Ag2AuSn in P4/mmm by DFT (PBEsol) => volume 18.3 Å³/atom
Ga2SeTe2 in Imm2 by PET-OMAD-S+D3(BJ) (machine-learned potential) => volume 26.9 Å³/atom
CaSnN2 in P4/nmm by r2SCAN meta-GGA => volume 15.8 Å³/atom
Cu2CdGeTe4 in I-42m by PET-OMat-S (machine-learned potential) => volume 29.5 Å³/atom